Simulation summary

Within r2SCAN, K2CuPt2O6 (space group C2/m) is found to have an electron density of states mass of 20 m_e, an effective density of conduction states at 300 K of 2.2e+21 per cm³, a distance to the next conduction band of its spin of 0.55 eV, a hole mass of 45 m_e, a hole density of states mass of 21 m_e and an effective density of valence states at 300 K of 2.5e+21 per cm³.
Within r2SCAN, Ca2Rh3IrAs4 (space group P-4m2) is found to have a states at Fermi level with spin-orbit coupling of 0.43 per eV per atom.
Within r2SCAN, Bi2MgTiO6 (space group P21/c) is found to have a hole mass (normal to the ab plane) of 0.97 m_e, a hole mass (along a) of 2.0 m_e and a hole mass (along b) of 2.2 m_e.
Sc2Zn (space group Pnma) was studied in r2SCAN, where its nearest neighbours (Sc–Zn) equals 2.76 Å.
Within r2SCAN, Hf3S4 (space group Cmmm) is found to have a unscreened plasma energy of free electrons of 5.56 eV, a least unscreened plasma energy over polarisations of 5.06 eV, a plasmonic quality −ε1/ε2 at 633 nm of 1.4, a sunlight absorbed by an opaque piece of 34 %, a daylight through a 10 nm film of 56 % and a mean interband ε2 from 800 to 2500 nm of 19.
La2MnZrS6 (space group P2_1/c) was studied in r2SCAN, where its nearest neighbours (Mn–S) equals 2.51 Å, its nearest neighbours (Zr–S) equals 2.54 Å and its nearest neighbours (La–S) equals 2.87 Å.
Within r2SCAN+rVV10 shifted to the HSE06 gap, Ag2GaAsSe4 (space group I-4) is found to have a refractive index at 589 nm (across c) of 3.97 and a refractive index at 589 nm (along c) of 3.94.
silicon (space group P2_1/m) was studied in r2SCAN, where its electron effective mass equals 0.34 electron masses. When Si (phase not stated) is measured, the electron mass is 0.19 m_e (light electrons (smaller of two masses)).